compound & space group & functional & result \\
\hline
Pd3Bi2 & Ibam, #72 & DFT-r2SCAN & bandgap calculated with spin–orbit coupling (SOC) 0.00 eV \\
NaCaCl3 & R-3, #148 & r2SCAN+rVV10 shifted to the HSE06 gap & threshold energy for direct absorption of 1 per micrometer 7.06 eV; theoretical E_onset − E_g 0.08 eV; threshold energy for direct absorption of 10 per micrometer 7.50 eV; direct absorption coefficient at 589 nm 0.00 per μm; ideal solar cell efficiency for a 0.5 μm thick absorber with direct absorption only 0.0 % \\
Y4AlGe3 & Pmm2, #25 & DFT-r2SCAN & ρλ product along the least favorable axis 70.3 ×10⁻¹⁶ Ω m² \\
YMg9Ag3 & C2/m, #12 & DFT-r2SCAN & elastic modulus c44 42.7 GPa; elastic modulus c55 20.3 GPa; elastic modulus c66 25.4 GPa; elastic modulus c15 2.7 GPa; elastic modulus c25 -6.2 GPa; elastic modulus c35 -0.5 GPa \\
Co2RuGaC & P4/mmm, #123 & DFT-r2SCAN & ε_2 at 3 eV excluding the intraband (Drude) term 13; ε_2 at 5 eV excluding the intraband (Drude) term 13 \\
SrAlSiN3 & P21, #4 & DFT-r2SCAN & effective mass m_n* for electrons 2° away from [10−1] 0.62 m0; b-axis electron effective mass 0.96 m0; effective mass m_n* for electrons 2° away from [101] 1.2 m0 \\
Fe3Ni4 & I4/mmm, #139 & DFT-r2SCAN & bare Drude plasma energy 6.14 eV; minimum unscreened plasma energy over polarizations 5.89 eV; −Re(ε)/Im(ε) at a wavelength of 633 nm 0.28; fraction of incident sunlight absorbed by an opaque specimen 35 %; visible light transmission (VLT) through a 10 nm film 20 %; width of the energy range where the principal components of Re ε differ in sign 0.00 eV \\
ScTi3Rh12 & P4/mmm, #123 & DFT-r2SCAN & width of the energy range where the principal components of Re ε differ in sign 0.00 eV; mean imaginary part of the interband dielectric function from 800 to 2500 nm 50 \\
K2MnVCl6 & P21/c, #14 & r2SCAN+U & average K Bader charge 0.87 e; average Mn Bader charge 1.48 e; average V Bader charge 1.45 e; average Cl Bader charge -0.78 e \\
Cr2TiTe4 & C2/m & r2SCAN+rVV10 & Cr 3d orbital occupancy per atom 4.9; band center ε_3d − E_F of occupied Cr states -2.41 eV; Ti 3d orbital occupancy per atom 2.9; band center ε_3d − E_F of occupied Ti states -1.87 eV; Te 5s orbital occupancy per atom 1.8; band center ε_5s − E_F of occupied Te states -11.69 eV \\
Cu2MnGeSe4 & Pmn21 & DFT-r2SCAN & magnitude of the Mn quadrupole coupling constant 9.28 MHz; highest nuclear quadrupole resonance frequency of manganese 2.76 MHz; Ge-site V_zz 0.63 ×10²¹ V/m²; electric field gradient asymmetry η at the germanium nucleus 0.16; magnitude of the Ge quadrupole coupling constant 2.97 MHz; highest nuclear quadrupole resonance frequency of germanium 0.495 MHz \\
La2MgCu & P4/mmm, #123 & DFT-r2SCAN & Fermi-level density of states 1.11 per eV per atom \\